DFT results

Na3HfV2S6 (No. 12) was studied in hybrid DFT (HSE06), where its calculated lowest direct bandgap equals 1.11 eV. Ca2AgAu2 (No. 71) was studied in DFT (r2SCAN), where its occupation n_4d per Ag atom equals 9.9, its occupied Ag 4d band center relative to the Fermi level equals -4.82 eV, its occupation n_5d per Au atom equals 9.8 and its occupied Au 5d band center relative to the Fermi level equals -4.76 eV. Ca6Co(CN2)2N3 (No. 18) was studied in DFT (r2SCAN), where its elastic tensor component C11 equals 133 GPa, its elastic tensor component C12 equals 49.4 GPa, its elastic tensor component C13 equals 41.1 GPa, its elastic tensor component C22 equals 77.7 GPa, its elastic tensor component C23 equals 28.1 GPa and its elastic tensor component C33 equals 133 GPa. Within r2SCAN+U+rVV10, KTiVCl6 (No. 15) is found to have a Ti quadrupolar coupling constant CQ (absolute value) of 53.6 MHz, a Ti NQR frequency ν_NQR (highest line) of 11.5 MHz, a Vzz(V) of 0.43 ×10²¹ V/m², a vanadium electric field gradient (EFG) asymmetry parameter of 0.00, a V quadrupolar coupling constant CQ (absolute value) of 0.538 MHz and a V NQR frequency ν_NQR (highest line) of 0.115 MHz.